First-principles data

Cl(Te) in a sheet of HfSTe (1 out of 12) was studied in DFT-PBEsol, where its lattice constant a equals 3.713 Å, its vertical distance between the top and bottom atoms equals 3.272 Å, its ⟨dNN⟩ (dopant site, 3-fold coordination) equals 2.645 Å and its change in the in-plane area per atom equals -1.022 %.

CdHgZnTe₃(010) (Imm2, #44) (9.2 Å slab) was studied in DFT-PBE, where its surface energy equals 0.17 J m⁻².

ZnCdIn₄O₈ (F4̄3m, #216) was studied in MACE-MPA-0+D3(BJ) (machine-learned potential), where its formation energy per atom equals -1.69 eV atom⁻¹.

Within DFT (LDA), rock-salt lutetium bismuthide(001) (12.3 Å slab) is found to have an electronic density of states near the Fermi level (within about 0.2 eV) of 0.159 states/eV per atom.

Within SevenNet-l3i5 (machine-learned potential), the (010) surface of NiSb2 (Pnnm) (9.6 Å film) is found to have a surface energy of 0.63 J m⁻².

As substituting for S in a sheet of GaS (under +1.2% of biaxial strain in its plane, 25% As) was studied in TPSS (remark: doubtful: the moment doesn't fit the electron count, so bands are partly filled on this k-mesh), where its net spin magnetic moment per cell equals 0.662 μ_B and its largest local magnetic moment (spin contribution) equals 0.122 μ_B.

Within DFT-PBEsol, fluorite-type PtSn₂ is found to have an electronic density of states near the Fermi level (within about 0.2 eV) of 0.355 states/eV per atom and a mean Fermi velocity ⟨vF⟩ of 8.788 10⁵ m/s.

Within DFT-PBEsol, PZT 50/50 (I4/m, #87) (remark: doubtful) is found to have an electron effective mass m* of 0.81 m_e.

Within DFT-PBE, Ge₂Si(100) (I4̄m2, #119) (hydrogen-terminated film, 4.0 Å thick) is found to have an ionization energy of 4.99 eV.

Br(S) (site 3 of 3) in ordered MoS₀.₇₅Te₁.₂₅ (Pm, #6) (1 out of 6) was studied in rev-vdW-DF2, where its lattice constant a equals 5.882 Å, its unit-cell parameter b equals 3.400 Å, its lattice parameter c equals 13.72 Å, its ⟨dNN⟩ (dopant site, 3-fold coordination) equals 2.613 Å and its lattice volume change on a per-atom basis equals 0.467 %.

A nanosheet of WMoS₂Se₂ (Pm, #6) (2-layer) was studied in HSE06@PBE, where its conduction band minimum below the vacuum level equals 3.67 eV.

Within DFT-PBEsol, Cd4SeTe3 (R3m) is found to have a lattice constant a of 4.523 Å and a lattice parameter c of 44.25 Å.